Calculated properties

compound; symmetry; system; theory; remark; reduction of the lattice thermal conductivity at 300 K [%]; added thermal resistivity at 300 K [m K/kW]
wurtzite BeO; P63mc; In on Be's site, charge +1, no free-carrier scattering, 1e20 defects/cm³, averaged over directions; HSE06 (partly with r²SCAN force constants) + T-matrix and Boltzmann transport; "the same calculation in r2SCAN missed its lab check on dopants that give free carriers; the defect's scattering is probably a little low; from a small supercell, whose images affect the defect strongly"; 59; 3.8
w-AlN; -; Be on the Al site (Be_Al), defects of charge -1 at 1×10²⁰ cm⁻³, no scattering by free electrons or holes, mean over crystal directions; PBEsol (partly with r²SCAN force constants) + T-matrix and Boltzmann transport; "the same calculation in r2SCAN missed its lab check on dopants that give free carriers; the defect's scattering is probably a little low"; 24; 0.99